crystal, system, functional, remark, result
am-InGaZnO4, "Ga atom (bonded to 4 O; 2.85 Å from the defect) at an O vacancy holding one H (charge +1; as H on metal; the missing O was bonded to 2 Ga and 1 Zn; nearest metals Ga at 1.8 Å, Zn at 2.0 Å, Ga at 2.8 Å, Zn at 3.2 Å and In at 3.3 Å)", r²SCAN, such values missed their lab check; a learned potential made the glass, quadrupole coupling C_Q of ⁷¹Ga -23.8 MHz; field-gradient asymmetry η 0.58
am-Ga2O3, "Ga atom (bonded to 4 O; 3.03 Å from the defect) at interstitial H (charge -1; as H on metal; nearest metals Ga at 1.5 Å, Ga at 3.0 Å, Ga at 3.1 Å, Ga at 3.1 Å and Ga at 3.2 Å)", HSE06 on r2SCAN geometries, such values missed their lab check; a learned potential made the glass; usually not the lowest form at this charge, quadrupole coupling C_Q of ⁷¹Ga -27.2 MHz